crystal  symmetry  method  powder SHG coefficient [pm/V]  max. d_SHG (all polarizations parallel) [pm/V]  nonlinear optical Miller delta δ_M [pm/V]
Ca3(BH4)3(BO3)  Cmc21  DFT (r2SCAN)  0.45  0.73  0.071
wurtzite-stannite Cu2MgSiS4  -  DFT (r2SCAN)  2.70  4.44  0.021
chalcopyrite BeSnAs2  -  DFT (r2SCAN)  38.8  53.0  0.034
CaZnO2  Pna2_1  DFT (r2SCAN)  1.89  3.99  0.115
NaLiCO3  P-62m  DFT (r2SCAN)  0.34  0.49  0.178
In4P6N12S  Cm  DFT (r2SCAN)  10.3  21.4  0.111
Sr2CaWN4  Pmn2_1  DFT (r2SCAN)  4.83  7.65  0.101
Ag3AsSe3  R3c  DFT (r2SCAN)  30.2  45.8  0.061